Calculated properties

With r²SCAN+rVV10 with HSE06 band edges, we obtain for R-3m Bi2Te2Se(0001) on Fm-3m BaF2(111) a valence band offset (Bi2Te2Se relative to BaF2) of 3.59 eV and a conduction band offset (Bi2Te2Se relative to BaF2) of -4.95 eV. Calculations on F-43m InAs(100) on I-42m Cu2ZnSiTe4(001) with r²SCAN+rVV10 with HSE06 band edges yield a valence band offset (InAs relative to Cu2ZnSiTe4) of 0.519 eV and a conduction band offset (InAs relative to Cu2ZnSiTe4) of -0.0685 eV. With r²SCAN+rVV10 with HSE06 band edges, we obtain for the P-3m1 Ho2O2Se (0001)/R-3c AlF3 (0001) interface, coincidence cell 2 (remark: 4f levels left out) a valence band offset (Ho2O2Se relative to AlF3) of 8.02 eV and a conduction band offset (Ho2O2Se relative to AlF3) of 0.233 eV. Calculations on the P-3m1 BaMg2P2 (0001)/I-42d CuGaS2 (110) interface with r²SCAN+rVV10 with HSE06 band edges yield a valence band offset (BaMg2P2 relative to CuGaS2) of -0.352 eV and a conduction band offset (BaMg2P2 relative to CuGaS2) of -0.779 eV.